Computed values

rev-vdW-DF2 predicts that Sn in place of one Mo atom 1.4 Å below the Mo(100) surface has a height of Sn above the clean surface's top atoms of -0.92 Å, a displacement of Sn from the lattice site of 0.52 Å, a distance from Sn to the nearest Mo of 2.93 Å, a Bader charge of Sn of -0.25 e and a largest displacement of a host atom of 0.74 Å.